DFT results

crystal	symmetry	system	theory	remark	result
monoclinic Al₄TaTi₃	C2/m	neutral H in an interstitial position (Hᵢ), pure-element reservoirs, 32-atom supercell	r²SCAN+SOC	doubtful: it includes the strain energy of another functional's geometry	formation energy 0.01 eV
corundum-type indium sesquioxide	-	Pd-on-In substitution (Pd(In)), substitution level 1/12	DFT (LDA)	-	cell spin magnetic moment 0.956 Bohr magnetons; highest spin moment of any atom 0.494 Bohr magnetons
Sr3MgIn2	P4/mmm	-	DFT (PBEsol)	-	lowest zone-center optical phonon frequency (negative if imaginary) 57.99 1/cm
tetragonal Ga₂SeSi (110) surface	I-42d	10.0 Å thick film	DFT (LDA)	-	electron affinity χ 4.45 eV
Mg4ScSe5	I4/mmm	-	hybrid DFT (HSE06)	doubtful: it includes the strain energy of another functional's geometry	E_f -1.44 eV atom⁻¹
MgHg4SeTe4	Imm2	(100) surface, 6.8 Å film	hybrid DFT (HSE06)	-	calculated energy gap 1.44 eV
orthorhombic Co₅NiPt₆ (001) surface	Immm	16.9 Å thick film	DFT (r2SCAN)	-	magnetic moment per atom 1.13 μB per atom
orthorhombic Pt₃Sn₂ (110) surface	Pnma	8.9 Å thick film	DFT (LDA)	-	N(E) within ~0.2 eV of E_F 0.533 states/eV per atom
tetragonal Ag₂HgBr₄ (silver tetrabromomercurate(II))	I-42m	Se-on-Br substitution (Se(Br)), substitution level 1/20	GW (G0W0@r²SCAN)	doubtful	calculated width of the largest electronic gap close to E_F 1.378 eV
rhombohedral ordered MoS₀.₅SeTe₀.₅	R3m	neutral Mo-on-Te antisite (Mo(Te)), supercell of 24 atoms	hybrid DFT (HSE06)	-	calculated E_LUMO − E_HOMO 0.000 eV; cell spin magnetic moment 2 Bohr magnetons; highest spin moment of any atom 1.999 Bohr magnetons
trigonal Fe₅Sn (10-10) surface	P-3m1	10.6 Å thick film	DFT (r2SCAN)	-	magnetic moment per atom 2.26 μB per atom
tetragonal Ga₄Pd₃PtSr₂	P-4m2	Si-on-Ga substitution (Si(Ga)) (site 1 of 3), substitution level 1/16	r²SCAN+SOC	-	N(E) within ~0.4 eV of E_F 0.479 states/eV per atom